First-principles data

1. ordered W0.75Mo0.25O3 (P4, #75): DFT (LDA) calculated largest energy gap near the Fermi level 0.647 eV, calculated occupied-unoccupied gap 0.647 eV
2. L21 Ni2MnSn, (110) face, 4.3 Å film: DFT-PBE nearest-neighbor distance averaged over all atoms 2.516 Å, film thickness measured between the outermost atomic centers 2.662 Å, minimum nearest-neighbour distance 2.469 Å
3. Cd6SSe3Te2 (P3m1, #156), bromine at the tellurium position (Br_{Te}) (site 2 of 2), 1 in 6: SevenNet-l3i5 (machine-learned potential) energy of substitution -0.62 eV
4. inverse spinel magnesium orthotitanate (Imma, #74), neutral oxygen monovacancy (V_{O}) (next to 3 Mg and 1 Ti), 28-atom cell, from the pure elements: DFT-PBE formation energy 6.03 eV